monoclinic Sn2GeSiO8 (space group C2/m), neutral vacant oxygen site (next to 1 Ge, 1 Si and 1 Sn), 36-atom supercell / DFT (PBE) / calculated widest gap near the Fermi level: 1.553 eV / calculated gap between filled and empty levels: 1.553 eV
orthorhombic Mg2ZrO4 (space group Imma) / HSE06@PBE / calculated widest gap near the Fermi level: 5.905 eV / calculated gap between filled and empty levels: 5.905 eV
monoclinic cadmium pyrophosphate (space group C2/m), neutral vacant oxygen site (site 1 of 3), 33-atom supercell / DFT (PBE) / calculated widest gap near the Fermi level: 2.429 eV / calculated gap between filled and empty levels: 2.429 eV
MgO (space group Pm-3n) / HSE06@PBE / calculated widest gap near the Fermi level: 4.437 eV / calculated gap between filled and empty levels: 4.437 eV; vs experiment: MgO (phase not stated): band gap = 7.8 eV (bulk value, approximate)